First-principles data

compound, system, functional, remark, result
hydroxylated (-111) face of monoclinic-phase HfO₂ with singly coordinated OH at 2.3 nm⁻² and bridging OH at 2.3 nm⁻², "band of the rock of CH2 bonded to two C (mixed with the rock of CH3 bonded to C; one mode per cell) at the reacting site after the step O-H* + Ru(EtCp)(dmpd) → O-Ru(EtCp)* + Hdmpd (dmpd = 2,4-dimethylpentadienyl), 1.3 nm² cell", PBEsol, not checked against measurements; the product may have lower forms, I_IR per cell (E ⊥ surface) 1.8 km/mol
bare (111)-oriented Rh, "band of the symmetric Rh-C stretch of C bonded to O and three Rh (mixed with the motion of the slab's own bonds; one mode per cell) at the reacting site after the step Ni(CO)4 → Ni(CO)3* + CO*, 1.0 nm² cell", PBEsol, not checked against measurements; the product may have lower forms, I_IR per cell (E ⊥ surface) 0.1 km/mol
amorphous SiO₂ slab bearing 4.1 OH per square nanometer of surface, "band of the rock of CH3 bonded to N (mixed with the rock of CH3 bonded to C; the higher in wavenumber of 2 such; 2 modes per cell) at the reacting site before the step O-H* + (O)2Hf(NEtMe)2* → (O)3Hf(NEtMe)* + HNEtMe (earlier: Hf(NEtMe)4 binds at O-H and loses NEtMe as HNEtMe, then the grafted group loses NEtMe as HNEtMe to another O-H), 1.5 nm² cell", PBEsol, "not checked against measurements; one small patch, and a learned potential made the glass; rough, from few k-points", total in-plane IR intensity per cell (both components added) 50 km/mol
amorphous InGaZnO₄ slab bearing 6.9 OH per square nanometer of surface, "band of the torsion of OH bonded to Ga (one mode per cell) at the reacting site before the step O-HfCl3* + H2O → O-HfCl2(OH)* + HCl (earlier: HfCl4 binds at O-H and loses Cl as HCl), 1.2 nm² cell", PBEsol, "not checked against measurements; one small patch, and a learned potential made the glass; other bonds also changed, which the equation doesn't show", I_IR per cell (E ⊥ surface) 0.6 km/mol
Si(110) with adsorbed H covering the rest of the surface, "band of the bend of SiH bonded to two Cl and Ge (the higher in wavenumber of 2 such; one mode per cell) at the reacting site after the step SiHCl3(g) → SiHCl2* + Cl* (at two bonded surface atoms (bare Ge and bare Ge)), 1.3 nm² cell", rev-vdW-DF2, not checked against measurements; the product may have lower forms, I_IR per cell (E ⊥ surface) 1.3 km/mol
bare Ir(111), "band of the Ir-F stretch of F bonded to Ir (one mode per cell) at the reacting site after the step MoF6 → MoF5* + F*, 1.0 nm² cell", rev-vdW-DF2, not checked against measurements; the product may have lower forms, I_IR per cell (E ⊥ surface) 7.4 km/mol
"NH₂/NH-terminated β-Si₃N₄(0001) (6.0 NH₂ nm⁻², 6.0 NH nm⁻²)", "band of the N-H stretch of weakly hydrogen-bonded NH2 bonded to Hf and Si (the lower in wavenumber of 2 such; one mode per cell) at the reacting site after the step N-H* + HfI4 → N-HfI3* + HI, 1.5 nm² cell", rev-vdW-DF2, not checked against measurements; the product may have lower forms, I_IR per cell (E ⊥ surface) 38 km/mol
"zinc-blende ZnS(110), with one H2S for each top Zn, a third of them split into SH and H", "band of the S-H stretch of weakly hydrogen-bonded SH2 bonded to Zn (the lower in wavenumber of 2 such; one mode per cell) at the reacting site before the step S-H* + HfCl4 → S-HfCl3* + HCl, 1.2 nm² cell", PBEsol, "not checked against measurements; rough, from few k-points", total in-plane IR intensity per cell (both components added) 2300 km/mol
bare (110)-oriented Mo, "band of the symmetric Mo-N stretch of N bonded to two C and two Mo (mixed with the motion of the slab's own bonds; one mode per cell) at the reacting site before the step NMe2* → MeN=CH2* + H* (earlier: NMe2 is adsorbed alone), 1.1 nm² cell", rev-vdW-DF2, not checked against measurements, I_IR per cell (E ⊥ surface) 1.8 km/mol
clean Si0.5Ge0.5(001)-2×1, "band of the scissor of SiH2 bonded to C and Si (one mode per cell) at the reacting site after the step SiH3CH3(g) → SiH2CH3* + H* (at the two atoms of one dimer (bare Si and bare Si)), 2.5 nm² cell", PBEsol, not checked against measurements; the product may have lower forms, I_IR per cell (E ⊥ surface) 0.8 km/mol
bare (0001)-oriented Ru, "band of the antisymmetric C-H stretch of CH3 bonded to C (4 modes per cell) at the reacting site after the step ZnEt2 → ZnEt* + Et*, 1.0 nm² cell", rev-vdW-DF2, not checked against measurements; the product may have lower forms, I_IR per cell (E ⊥ surface) 19 km/mol
bare (0001)-oriented Co, "band of the symmetric Co-Cl stretch of Cl bonded to three Co (mixed with the motion of the slab's own bonds; one mode per cell) at the reacting site after the step MoO2Cl2 → MoO2Cl* + Cl*, 0.8 nm² cell", rev-vdW-DF2, not checked against measurements; the product may have lower forms, I_IR per cell (E ⊥ surface) 0.7 km/mol
hydroxyl-terminated α-Al₂O₃(0001) (15.3 μ-OH/nm²), "band of the bend of CH bonded to two C and Ru (mixed with the C-C stretch of CH2 bonded to two C; the 7th highest in wavenumber of 7 such; 3 modes per cell) at the reacting site after the step Ru(chd)(CO)3 → Ru(chd)(CO)2* + CO (chd = 1,3-cyclohexadiene), 1.4 nm² cell", PBEsol, not checked against measurements; the product may have lower forms, I_IR per cell (E ⊥ surface) 15 km/mol
clean Ge(001)-2×1, "band of the bend of SiH bonded to two Cl and Ge (the lower in wavenumber of 2 such; one mode per cell) at the reacting site after the step SiH2Cl2(g) → SiHCl2* + H* (at the two atoms of one dimer (bare Ge and bare Ge)), 2.6 nm² cell", rev-vdW-DF2, not checked against measurements; the product may have lower forms, I_IR per cell (E ⊥ surface) 70 km/mol
hydroxylated hexagonal La₂O₃(0001) surface with 10.0 OH/nm², "band of the antisymmetric La-O stretch of OH bonded to three La (mixed with the bend of OH bonded to three La; 4 modes per cell), 1.2 nm² cell", rev-vdW-DF2, "not checked against measurements; one of several forms of this termination; less sure, as it couples to atoms that were held", I_IR per cell (E ⊥ surface) 13 km/mol